First-principles data

## amorphous Nb2O5 network, reaction Nb-O + H2 → Nb-H + H-O of one molecule with one Nb-O bond, one typical scissile bond of 1.86 Å in the bare host, first coordination shell of the Nb to be attacked: 6 O, of the leaving O: 2 Nb subtending 145°
r2SCAN+rVV10 results
remark: a learned potential made the glass
attacked-Nb Bader charge: 2.87 e
Bader charge on the leaving O atom: -1.12 e